DFT results

palladium platinum germanide PdPtGe₂ [Pmc2₁]
functional: r2SCAN meta-GGA
Pt–Ge nearest-neighbor distance: 2.47 Å
Pd–Ge nearest-neighbor distance: 2.50 Å

tungsten platinum silicide WPt₂Si₃ [Pmc2₁]
functional: r2SCAN meta-GGA
Pt–Si nearest-neighbor distance: 2.39 Å
W–Si nearest-neighbor distance: 2.54 Å

Sr₂Ti₆O₁₁N₂ [Cm]
functional: r2SCAN meta-GGA
Ti–O nearest-neighbor distance: 1.74 Å
Ti–N nearest-neighbor distance: 1.85 Å
Sr–O nearest-neighbor distance: 2.56 Å

barium cobalt nickel arsenide BaCoNiAs₂ [I4̄m2]
functional: r2SCAN meta-GGA
Co–As nearest-neighbor distance: 2.35 Å
Ni–As nearest-neighbor distance: 2.35 Å
Ba–As nearest-neighbor distance: 3.40 Å

intermetallic Sc₃ZrCo₄ [P4/mmm]
functional: r2SCAN meta-GGA
Sc–Co nearest-neighbor distance: 2.72 Å
Zr–Co nearest-neighbor distance: 2.72 Å

intermetallic Ca₃La₂Pt₂ [C2/m]
functional: r2SCAN meta-GGA
La–Pt nearest-neighbor distance: 2.83 Å
Ca–Pt nearest-neighbor distance: 3.10 Å

lanthanum gold telluride La₂AuTe [R3̄m]
functional: r²SCAN+rVV10
La–Au nearest-neighbor distance: 3.09 Å
La–Te nearest-neighbor distance: 3.28 Å

BaIr2Ga2B [P4/mmm]
functional: r2SCAN meta-GGA
Ir–B nearest-neighbor distance: 2.09 Å
Ir–Ga nearest-neighbor distance: 2.62 Å
Ba–B nearest-neighbor distance: 3.15 Å